[r²SCAN+rVV10] NaSiB6 (#74): magnetic moment = 0.00 Bohr magnetons per atom
[r²SCAN+rVV10] cesium silver selenide (CsAgSe) (#129): magnetic moment = 0.00 Bohr magnetons per atom
[r2SCAN] CuIn4N4 (P-6m2) (remark: the magnetic order is undecided): magnetic moment = 0.11 Bohr magnetons per atom
[r2SCAN] Cs4CdGa12Sb6P4 (#8): magnetic moment = 0.00 Bohr magnetons per atom
[HSE06] intermetallic WOs2Zn (#225): magnetic moment = 0.00 Bohr magnetons per atom
[r²SCAN+rVV10] HgIn2Te3Se (#1): magnetic moment = 0.00 Bohr magnetons per atom
[r2SCAN] LiAlW4Si7N16 (#166): magnetic moment = 0.00 Bohr magnetons per atom
[PBEsol] rhenium ruthenium silicide (ReRuSi2) (#225): magnetic moment = 0.00 Bohr magnetons per atom
[r²SCAN+rVV10] zinc indium tin phosphide (ZnIn2SnP4) (#31): magnetic moment = 0.00 Bohr magnetons per atom
[r2SCAN] intermetallic V2CrGa (#216): magnetic moment = 0.25 Bohr magnetons per atom
[r²SCAN+rVV10] SnO (R3): magnetic moment = 0.00 Bohr magnetons per atom
[r2SCAN] Ba6LaY(BO3)6 (#148): magnetic moment = 0.00 Bohr magnetons per atom
[r2SCAN] Na2CN2 (#205): magnetic moment = 0.00 Bohr magnetons per atom
[r²SCANh] Li2Ge2Te3 (#166): magnetic moment = 0.00 Bohr magnetons per atom
[HSE06] CsMg5Ge2Sb (#136): magnetic moment = 0.00 Bohr magnetons per atom
[r2SCAN] calcium lutetium oxide (CaLu2O4) (#227): magnetic moment = 0.00 Bohr magnetons per atom
[r2SCAN] Na3Li2BaNbNiAs4 (#1): magnetic moment = 0.00 Bohr magnetons per atom
[r²SCAN+rVV10] rubidium copper tantalum telluride (Rb2CuTaTe4) (#70): magnetic moment = 0.00 Bohr magnetons per atom
[PBEsol] hafnium zirconium oxide (Hf3ZrO) (#156): magnetic moment = 0.00 Bohr magnetons per atom
[r2SCAN] hexagonal antiperovskite Ba3BiN: magnetic moment = 0.00 Bohr magnetons per atom
[r²SCAN+rVV10] Ca4SbBr5 (#12): magnetic moment = 0.00 Bohr magnetons per atom
[HSE06] intermetallic LiScSn (#216): magnetic moment = 0.00 Bohr magnetons per atom
[r2SCAN] potassium cadmium telluride (K2Cd3Te4) (#72): magnetic moment = 0.00 Bohr magnetons per atom
[r²SCAN+rVV10] cesium indium oxide (CsInO2) (#61): magnetic moment = 0.00 Bohr magnetons per atom